Simulation summary

Compound & System & Theory & Remark & Principal titanium-47 hyperfine parameter closest to zero [MHz] & Intermediate-magnitude principal value of the ⁴⁷Ti hyperfine tensor [MHz] & Largest-magnitude principal value of the ⁴⁷Ti hyperfine tensor [MHz] & Core spin-polarisation contribution to the ⁴⁷Ti Fermi contact term [MHz] \\
\hline
rutile titanium dioxide & Mn substituting for Ti, charge 0, spin 3/2, about D2h symmetry, nucleus: Ti with 6 O at 1.93 to 1.99 Å, 2.93 Å from the atom with the most spin, mean of 2 alike & HSE06 & hardly checked against measurements for such a metal & -1.64 & -1.94 & -2.62 & 0.05 \\
antiferrodistortive strontium titanate & vanadium substituting for Ti, charge -1, spin 1, about C1 symmetry, nucleus: Ti with 6 O at 1.85 to 2.04 Å, 3.87 Å from the atom with the most spin & HSE06 & hardly checked against measurements for such a metal; some of the distortion may be the host's own & 0.98 & 1.30 & 1.33 & 0.71 \\
baddeleyite-type hafnium oxide & defect pair of Ti substituting for Hf and Zr substituting for Hf, charge -1, spin 1/2, about C1 symmetry, nucleus: Ti with 7 O at 2.03 to 2.32 Å, part of the defect and with the most spin & HSE06 & transition-metal guests' couplings missed their lab check; much of the isotropic part may be the PAW potential's error; the orbital term is left out, and may be large & 15.8 & 37.1 & 77.6 & 61.5 \\